r2SCAN meta-GGA predicts that A15 Ta<sub>3</sub>Sb has a formation energy of -0.16 eV/atom. DFT (PBEsol) gives BeZnS<sub>2</sub> (P-4m2) a volume of 16.6 Å³/atom.